Calculations on CoB (cobalt monoboride) (#62) with AM05 yield a net magnetic moment μ of 0.0 Bohr magnetons per atom.